{"compound": "CrMn2Pt9", "space_group": "P4/mmm", "method": "r2SCAN", "V/N [A^3/atom]": 14.9}
{"compound": "trigonal Ga2Co3Zr", "space_group": "P-3m1, no. 164", "method": "r2SCAN", "electron occupation of the 4d subshell per zirconium atom": 3.3, "zirconium 4d band centre (filled states only, Fermi level at zero) [eV]": -2.91, "electron occupation of the 3d subshell per cobalt atom": 7.9, "cobalt 3d band centre (filled states only, Fermi level at zero) [eV]": -2.10, "electron occupation of the 4s subshell per gallium atom": 1.1, "gallium 4s band centre (filled states only, Fermi level at zero) [eV]": -7.48}
{"compound": "Cs3Pr2SmSe6", "space_group": "C2/m", "method": "r²SCAN+rVV10 shifted to the HSE06 gap", "remark": "4f levels left out", "threshold energy for direct absorption of 1 per micrometer [eV]": 3.09, "calculated blueshift of the absorption onset from the bandgap [eV]": 0.52, "threshold energy for direct absorption of 10 per micrometer [eV]": 3.22, "direct-transition absorption coefficient α(589 nm) [per μm]": 0.00, "limiting efficiency of a 0.5-micrometre-thick solar cell based on the direct absorption spectrum [%]": 2.9}
{"compound": "Tl4OIF", "space_group": "P21/m", "method": "r²SCAN+rVV10", "electron occupation of the 5p subshell per iodine atom": 5.2, "centre of gravity of the occupied I 5p states with respect to the top of the valence band [eV]": -1.62, "electron occupation of the 2p subshell per fluorine atom": 5.6, "centre of gravity of the occupied F 2p states with respect to the top of the valence band [eV]": -3.72}
{"compound": "orthorhombic Al2CuY", "space_group": "Cmcm, no. 63", "method": "r2SCAN", "average partial charge on yttrium by Bader partitioning [e]": 1.64, "average partial charge on copper by Bader partitioning [e]": -2.43}
{"compound": "cubic Cr4CuS8", "space_group": "F-43m, no. 216", "method": "r2SCAN", "V/N [A^3/atom]": 17.6}
{"compound": "triclinic VCsPS5", "space_group": "P-1, no. 2", "method": "r²SCAN+rVV10", "11 component of the elastic stiffness tensor in Voigt notation [GPa]": 75.2, "12 component of the elastic stiffness tensor in Voigt notation [GPa]": 4.5, "13 component of the elastic stiffness tensor in Voigt notation [GPa]": 7.1, "22 component of the elastic stiffness tensor in Voigt notation [GPa]": 16.0, "23 component of the elastic stiffness tensor in Voigt notation [GPa]": 6.5, "33 component of the elastic stiffness tensor in Voigt notation [GPa]": 32.3}
{"compound": "C22H8I2O2", "space_group": "P21/c", "method": "r²SCAN+rVV10", "shortest C–H bond length [Å]": 1.08, "shortest C–O bond length [Å]": 1.23, "C–C nearest-neighbor distance [Å]": 1.37, "shortest C–I bond length [Å]": 2.10}
{"compound": "K3LiPu2S6", "space_group": "C2/m", "method": "r²SCAN+rVV10", "mean Bader atomic volume of potassium [Å^3]": 20.8, "mean Bader atomic volume of lithium [Å^3]": 4.3, "mean Bader atomic volume of plutonium [Å^3]": 18.8, "mean Bader atomic volume of sulfur [Å^3]": 33.2}
{"compound": "NdAu2Ge2", "space_group": "I4/mmm", "method": "r2SCAN", "remark": "metallic, and in good metals electrons carry most of the heat", "Pugh ratio (K/G)": 2.90, "longitudinal elastic wave velocity (v_l) [km s⁻¹]": 3.69, "transverse sound velocity [km s⁻¹]": 1.79, "average sound velocity [km s⁻¹]": 2.02, "Debye temperature [K]": 220, "minimum lattice thermal conductivity [W/(m K)]": 0.54}
{"compound": "trigonal Pb2Cs3Br9", "space_group": "P-3m1, no. 164", "method": "r²SCAN+rVV10", "absorption cross section per unit volume of a small sphere in water from 400 to 700 nm [μm²/μm³]": 7.1, "absorption cross section per unit volume of a small sphere in water from 700 to 1350 nm [μm²/μm³]": 7.3}
{"compound": "La2Mg3Ag4", "space_group": "Cmce", "method": "r2SCAN", "imaginary part of the interband dielectric function at 0.5 eV": 97, "imaginary part of the interband dielectric function at 0.75 eV": 70, "imaginary part of the interband dielectric function at 1 eV": 42, "imaginary part of the interband dielectric function at 1.25 eV": 33, "imaginary part of the interband dielectric function at 1.5 eV": 27, "imaginary part of the interband dielectric function at 2 eV": 14}